First-principles data

[r2SCAN] orthorhombic In2PtY5 (space group Pbam): Fermi-level DOS projected onto Y 4d orbitals (per eV per Y atom) = 0.84, Fermi-level DOS projected onto Pt 5d orbitals (per eV per Pt atom) = 0.14, Fermi-level DOS projected onto In 5s orbitals (per eV per In atom) = 0.018, Fermi-level DOS projected onto In 5p orbitals (per eV per In atom) = 0.50
[r2SCAN] Tb3Ni13B2 (space group P6/mmm): Fermi-level DOS projected onto Tb 5d orbitals (per eV per Tb atom) = 0.27, Fermi-level DOS projected onto Ni 3d orbitals (per eV per Ni atom) = 0.52, Fermi-level DOS projected onto B 2p orbitals (per eV per B atom) = 0.18
[r2SCAN] Zn (space group R-3m): Fermi-level DOS projected onto Zn 3d orbitals (per eV per Zn atom) = 0.004
[r2SCAN] Y2TiZnAs2O2 (space group P-4m2): Fermi-level DOS projected onto Y 4d orbitals (per eV per Y atom) = 0.19, Fermi-level DOS projected onto Ti 3d orbitals (per eV per Ti atom) = 1.75, Fermi-level DOS projected onto Zn 3d orbitals (per eV per Zn atom) = 0.018, Fermi-level DOS projected onto As 4s orbitals (per eV per As atom) = 0.003, Fermi-level DOS projected onto As 4p orbitals (per eV per As atom) = 0.24, Fermi-level DOS projected onto O 2p orbitals (per eV per O atom) = 0.031